Relaxed structures from a DFT study of Re on Al's site in Al2O3 (R-3c)

They can include metastable forms and reference structures, such as a clean host or a free molecule. Learned potentials proposed many of the starting structures, and made any amorphous part.

A periodic cell (Al75O114Re, charge -1, net moment 1 μB), relaxed in r2SCAN:
190
Lattice="4.7594 10.9914 -4.332 7.1392 -9.6175 -4.332 -11.8986 -1.3739 -4.332" pbc="T T T"
O -0.736 -1.487 -11.902
O 1.648 0.113 -11.917
O -0.922 1.377 -11.913
Al -0.001 0 -11.073
Al 0.004 -2.747 -10.585
Al -2.377 1.375 -10.588
Al 2.379 1.374 -10.606
O 3.104 -2.862 -9.753
O -4.021 -1.262 -9.753
O 5.49 -1.262 -9.753
O -1.457 -0.002 -9.752
O 3.303 0 -9.761
O 0.729 1.262 -9.759
O 5.49 1.263 -9.755
O -1.651 2.866 -9.755
O 3.108 2.86 -9.762
O 0.921 4.123 -9.753
O -1.651 -5.379 -9.741
O -3.836 -4.112 -9.736
O 0.919 -4.124 -9.743
O -1.647 -2.856 -9.744
O 0.73 -1.263 -9.749
O -4.022 1.265 -9.746
O -3.834 4.124 -9.746
O -1.652 5.389 -9.743
Al -4.765 -5.484 -8.894
Al -0.001 -5.498 -8.905
Al -2.376 -1.371 -8.902
Al 2.382 -1.369 -8.915
Al 7.136 -1.376 -8.904
Al -4.753 2.75 -8.903
Al 0.002 2.746 -8.919
Al 4.757 2.749 -8.923
Al -2.384 6.872 -8.905
Al -4.757 -8.234 -8.419
Al -2.378 -4.122 -8.421
Al 2.376 -4.122 -8.425
Al -4.761 -0.003 -8.418
Al 0.004 0.007 -8.419
Al 4.756 -0.002 -8.425
Al 9.519 0.001 -8.421
Al -2.38 4.126 -8.425
Al 2.387 4.12 -8.423
Al -4.771 8.241 -8.424
O -0.923 -9.62 -7.588
O -3.107 -8.354 -7.585
O -5.494 -6.757 -7.568
O -0.728 -6.759 -7.584
O -3.3 -5.489 -7.572
O 1.458 -5.496 -7.583
O -5.488 -4.239 -7.576
O -0.727 -4.233 -7.581
O 4.022 -4.233 -7.582
O -3.097 -2.639 -7.576
O 1.643 -2.643 -7.585
O 6.412 -2.637 -7.582
O -5.632 -1.404 -7.586
O -0.92 -1.369 -7.58
O 3.844 -1.403 -7.619
O 8.594 -1.362 -7.577
O -3.109 -0.113 -7.582
O 1.659 -0.113 -7.599
O 6.408 -0.113 -7.583
O -5.47 1.496 -7.578
O -0.762 1.497 -7.624
O 4.041 1.492 -7.61
O 8.791 1.487 -7.581
O 1.449 2.749 -7.606
O 6.234 2.744 -7.589
O -3.299 2.755 -7.582
O -5.489 4.014 -7.581
O -0.733 4.022 -7.587
O 4.064 4.038 -7.636
O 8.79 4.011 -7.581
O -7.862 5.609 -7.575
O -3.111 5.607 -7.581
O 1.653 5.603 -7.581
O -5.68 6.865 -7.568
O -0.925 6.869 -7.581
O -3.112 8.13 -7.583
Al -7.141 -6.869 -6.739
Al -2.38 -6.868 -6.743
Al 2.379 -6.869 -6.742
Al -4.746 -2.757 -6.738
Al -0.007 -2.748 -6.733
Al 4.762 -2.748 -6.742
Al 9.521 -2.732 -6.739
Al -7.129 1.384 -6.737
Al -2.383 1.371 -6.741
Al 2.393 1.389 -6.731
Al 7.147 1.367 -6.736
Al -4.761 5.494 -6.739
Al 0.002 5.502 -6.735
Al 4.759 5.5 -6.745
Al -2.381 9.617 -6.744
Al 2.377 -9.615 -6.256
Al -4.762 -5.498 -6.253
Al 0 -5.496 -6.257
Al 4.754 -5.491 -6.257
Al -2.38 -1.373 -6.25
Al 2.376 -1.406 -6.28
Al 7.141 -1.375 -6.253
Al -4.756 2.749 -6.258
Al -0.032 2.767 -6.288
Al 4.807 2.766 -6.291
Al -2.382 6.87 -6.256
Al 2.38 6.868 -6.25
Al 7.136 6.866 -6.257
Al -7.122 -1.368 -6.248
Al -9.544 2.766 -6.247
O 3.172 2.804 -5.573
O 3.208 0.004 -5.526
O 0.764 1.335 -5.541
O 3.112 -8.133 -5.414
O 0.929 -6.872 -5.428
O 5.671 -6.865 -5.411
O -1.654 -5.605 -5.423
O 3.108 -5.609 -5.415
O 7.852 -5.585 -5.371
O -8.79 -4.018 -5.413
O -4.031 -4.014 -5.412
O 0.726 -4.017 -5.415
O 5.487 -4.012 -5.412
O -6.214 -2.75 -5.409
O -1.462 -2.755 -5.421
O 3.301 -2.769 -5.424
O -8.79 -1.494 -5.418
O -4.026 -1.491 -5.406
O 0.725 -1.496 -5.417
O 5.502 -1.498 -5.413
O -6.39 0.113 -5.383
O -1.671 0.106 -5.409
O -8.594 1.38 -5.42
O -3.842 1.375 -5.414
O 5.697 1.377 -5.422
O -6.406 2.641 -5.415
O -1.671 2.648 -5.425
O -4.034 4.235 -5.415
O 0.717 4.237 -5.42
O 5.514 4.247 -5.427
O -1.464 5.5 -5.414
O 3.306 5.513 -5.412
O 0.724 6.762 -5.42
O 5.49 6.759 -5.413
O 3.098 8.35 -5.402
O 0.916 9.618 -5.413
Al 4.761 -8.244 -4.572
Al -2.379 -4.124 -4.571
Al 2.376 -4.126 -4.571
Al -9.522 0 -4.606
Al -4.752 -0.001 -4.565
Al 4.771 -0.002 -4.563
Al -2.383 4.126 -4.571
Al 2.375 4.106 -4.574
Al 4.752 8.232 -4.562
Al -0.001 0.001 -4.549
Re 2.369 1.399 -4.197
Al 2.384 -6.87 -4.095
Al -4.763 -2.75 -4.089
Al -0.003 -2.741 -4.083
Al 4.757 -2.749 -4.094
Al -7.137 1.368 -4.093
Al -2.382 1.373 -4.094
Al 0.007 5.492 -4.082
Al 4.755 5.491 -4.097
O 1.656 -5.391 -3.252
O -0.925 -4.12 -3.251
O -0.79 -1.295 -3.25
O -3.115 2.858 -3.25
O 3.839 4.123 -3.252
O 1.652 5.444 -3.25
O 3.84 -4.126 -3.249
O -3.121 -2.869 -3.244
O 1.651 -2.883 -3.244
O -5.487 -1.267 -3.244
O 4.04 -1.276 -3.246
O 1.342 -0.155 -3.183
O -3.312 0.002 -3.244
O 4.2 1.239 -3.197
O -5.489 1.266 -3.242
O -0.749 1.261 -3.243
O 1.564 3.027 -3.178
O -0.943 4.131 -3.242
Al -2.4 -1.382 -2.405
Al 2.386 -1.385 -2.408
Al -0.025 2.744 -2.394
Al -0.005 -0.03 -1.912
O -1.658 -0.116 -1.075
O 0.716 1.486 -1.082
O 0.908 -1.399 -1.039
